Computed values

crystal	symmetry	system	theory	result
NbSnPtTe6	No. 146	+2% biaxial strain in the (0001) plane	rVV10	density of states within about 0.2 eV of the Fermi level 0.494 states/eV per atom; energy relative to the unstrained cell 5.368 meV/atom; mean in-plane stress, positive in tension 1.395 GPa
Sc3RuCoGa4	No. 174	-1.6% biaxial strain in the (0001) plane	PBEsol	density of states within about 0.2 eV of the Fermi level 0.594 states/eV per atom; energy relative to the unstrained cell 4.958 meV/atom; mean in-plane stress, positive in tension -2.923 GPa
In6Ag2Ga	No. 164	on the lattice of Mg6Ag2Ga	revTPSS	density of states within about 0.2 eV of the Fermi level 0.338 states/eV per atom
Mo5Al2C2N	No. 166	at 5 GPa	MS2	density of states within about 0.2 eV of the Fermi level 0.855 states/eV per atom